Calculated properties

With r²SCAN, we obtain for cubic niobium carbide NbC (Fm-3m, cubic) a mean Bader charge on niobium of 1.85 e and a mean Bader charge on carbon of -1.85 e.
With r²SCAN+rVV10, we obtain for tetragonal (P42/nmc) ZrO2 with Mg on 3.12% of the cation sites and Nb on 6.25% of the cation sites (stress-free, one quasi-random Zr29Nb2MgO64 cell) a Bader charge of Nb (average) of 2.84 e, a Bader charge of Zr (average) of 2.70 e, a Bader charge of Mg (average) of 1.77 e and a Bader charge of O (average) of -1.34 e.
Calculations on monoclinic (P21/c) HfO<sub>2</sub> with Nb on 6.25% of cation sites and N on 3.12% of anion sites (zero stress, one Hf<sub>30</sub>Nb<sub>2</sub>O<sub>62</sub>N<sub>2</sub> special quasirandom structure (SQS)) with r²SCAN+rVV10 yield a Bader charge of Nb (average) of 2.77 e, a Bader charge of Hf (average) of 2.72 e, a Bader charge of O (average) of -1.35 e and a Bader charge of N (average) of -1.62 e.
With r²SCAN+rVV10, we obtain for the polar o-phase of ZrO<sub>2</sub> (space group Pca2_1) doped with Nb at 12.5% of cation sites and charge-balanced by vacancies on 3.12% of cation sites (zero stress, one Zr<sub>27</sub>Nb<sub>4</sub>O<sub>64</sub> special quasirandom structure (SQS)) a Bader charge of Nb (average) of 2.86 e, a Bader charge of Zr (average) of 2.69 e and a Bader charge of O (average) of -1.31 e.